DFT results

1. α-Al2O3, complex of carbon substituting for aluminum and lanthanum substituting for aluminum, energetically preferred configuration in each charge state: HSE06 (remark: not checked against measurements) (2+/+) charge transition level above the VBM 1.13 eV, dε(+2/+1)/dP, referenced to the VBM 4 meV/GPa, pressure coefficient of the (+2/+1) transition level relative to the conduction band, as depth below the CBM 47 meV/GPa
2. anatase TiO2:Nd,Ta (1 Nd and 1 Ta at Ti sites, 16-formula-unit cell), lowest-energy config. found, stress σ = 0, s.g. P1: r2SCAN+rVV10 (remark: not checked against measurements) CN_eff(Nd) 5.8, Δr_max(Nd) from the ideal site 0.10 Å, average bond length at the Ta sites 1.979 Å, shortest nearest-neighbour bond length at Ta sites 1.942 Å, CN_eff(Ta) 5.9, Δr_max(Ta) from the ideal site 0.03 Å
3. IrO2 (No. 136), iron substituting for iridium: optB86b-vdW on r2SCAN geometries (remark: not checked against measurements) solution energy of Fe relative to bulk Fe and bulk Ir -1.10 eV
4. monoclinic HfO2, complex of carbon substituting for oxygen and tungsten substituting for hafnium, charge -1, spin 1/2, on the O site with 4 Hf at a mean 2.20 Å, about C1 symmetry, nucleus: O with 1 W at 2.14 Å and 3 Hf at 2.15 to 2.29 Å, 2.14 Å from the atom with the most spin: HSE06 oxygen-17 hyperfine interaction tensor eigenvalue closest to zero -0.37 MHz, intermediate-magnitude principal value of the ¹⁷O hyperfine tensor -1.82 MHz, principal component of A(¹⁷O) with the largest absolute value -11.8 MHz, core contribution to the ¹⁷O Fermi contact term 1.34 MHz
5. monoclinic ZrO2 (No. 14), ruthenium substituting for zirconium, charge -3, spin 1/2, about C1 symmetry, nucleus: Zr with 7 O at 2.12 to 2.30 Å and 1 Ru at 2.68 Å, 2.68 Å from the atom with the most spin: DD-PBE0 on HSE06 geometries (remark: this charge is never the stable one) net spin within the atom's Voronoi cell -0.029 electrons
6. wurtzite GaN, complex of phosphorus substituting for nitrogen and a nitrogen interstitial, charge 0, spin 1/2, about Cs symmetry, nucleus: N with 4 Ga at 1.91 to 1.96 Å, 3.03 Å from the atom with the most spin, mean of 2 alike: r2SCAN on HSE06 geometries e²Qq/h (¹⁴N) -1.10 MHz, net spin within the atom's Voronoi cell 0.028 electrons
7. bare Cu(100) surface, C atom (in C2H5Zn; bonded to 2 H, C and Zn) of the adsorbed product of the step ZnEt2 → ZnEt* + Et*, at a coverage of 0.99/nm²: r2SCAN on r2SCAN+rVV10 geometries (remark: the product may have lower forms) ground-state Bader charge of C -0.29 e, C Bader charge (core-hole state, incl. hole charge) -1.13 e, ΔN_Bader of the adsorbate (core-hole state minus ground state, overestimates charge transfer) 0.69
8. Nb (Im-3m), free-standing 3.99 nm thick (110) film, 17 atomic layers, 300 K, current along [001]: PBEsol on rescaled r2SCAN geometries (remark: not checked against measurements; a lower magnetic state may have been missed) width-normalized ballistic conductance 89.8 G₀/nm, ballistic conductance per unit cross-sectional area 1.76 ×10¹⁵ S/m², ratio of ballistic conductance per cross-sectional area to that of the bulk 0.892, σ/σ_bulk (same constant τ) 0.819